First-principles data

Task: estimate the DFT-r2SCAN result for an O atom (of a hydroxyl; neighbours Zn at 2.05 Å (which has 3 O), In at 2.14 Å (5 O); H at 0.973 Å; 0.97 Å from the defect) at interstitial H (charge -1; as a hydroxyl; nearest metals Zn at 2.6 Å, In at 2.8 Å, Ga at 2.9 Å, Ga at 2.9 Å and In at 3.1 Å) in low-density non-crystalline InGaZnO4 (mass density 5.53 g/cm³) (remark: not checked against measurements; a learned potential made the glass; it may ionize in a larger cell; metals trap two of the electrons, and in HSE06 such forms are almost never as stable as charge +1; without the cell's charged background, about 0.2 eV higher per unit of positive charge; with the core hole its sign may differ).
Answer: initial-state O 1s binding-energy shift (relative to its element's mean in the defect-free film) -0.14 eV and initial-state O 1s binding-energy shift (relative to the same atom without the defect) -0.19 eV